Simulation summary

| crystal | symmetry | system | functional | remark | result |
|---|---|---|---|---|---|
| tetragonal Ga2AlZr | P4/mmm, No. 123 | - | BEEF-vdW | - | near-Fermi-level density of states (DOS, window half-width ≈ 0.2 eV) 0.467 states/eV per atom; mean Fermi velocity ⟨vF⟩ 6.922 10⁵ m/s |
| monoclinic SnCl3 | C2/m, No. 12 | external pressure of 2 GPa | rVV10 | doubtful: the cells may differ in a second way, such as a distortion that only some of them made, so their differences needn't come from the stated change | cell volume per atom 27.8 Å3/atom |